Formula, Space group, Case, Method, Remark, Result
cubic NiScLiSi, "F-43m, cubic", -, SCAN, doubtful, CBM effective mass 0.86 mₑ
monoclinic SbGa3Se4Te2, "Cm, monoclinic", -, MS1, -, calculated band gap 0.95 eV
monoclinic ordered Rb0.5Na0.5Cu2Cl2I, "Pm, monoclinic", -, PET-MAD-S 1.6 (machine-learned potential), -, formation enthalpy -1.02 eV/atom
orthorhombic ordered Ta1.5Nb0.5WCo, "Pmm2, orthorhombic", -, PBEsol, -, volume per atom 15.3 Å³/atom
tetragonal In5Pd, "P4/mmm, tetragonal", -, r2SCAN, -, unit-cell edge length a 4.616 Å; c-axis lattice parameter 7.075 Å; ρ_calc 7.496 g/cm³; average nearest-neighbor distance 2.829 Å; shortest bond length from In to its first coordination sphere 2.787 Å; longest In–neighbour distance in the first coordination sphere 3.264 Å
monoclinic ordered RbKZnSi0.5Ge0.5, "Cm, monoclinic", "Cm configuration, 50% heteroatomic pairs", HSE12s, -, calculated band gap 0.71 eV
tetragonal AgNi2Fe, "P4/mmm, tetragonal", -, SevenNet-0 (machine-learned potential), doubtful: it relaxed to a cell whose proportions differ from the given one's by over 8%, minimum optical phonon frequency ω_min at the Γ point (imaginary modes negative) 103.9 cm-1
orthorhombic RhMnSrAs2, "F222, orthorhombic", -, MACE-MPA-0 (machine-learned potential), -, volume per atom 20.3 Å³/atom